PBEsol + dilute-defect thermodynamics with r2SCAN vibrations run on MoSi2 in I4/mmm, Si on Mo's site (remark: not checked against measurements; may not be converged with the cell's size) finished: log10 of the equilibrium concentration per lattice site at 400 °C (stoichiometric crystal) = -25.7, log10 of the equilibrium concentration per lattice site at 400 °C (0.2 at.% excess Mo) = -56.0, log10 of the equilibrium concentration per lattice site at 400 °C (0.2 at.% excess Si) = -3.9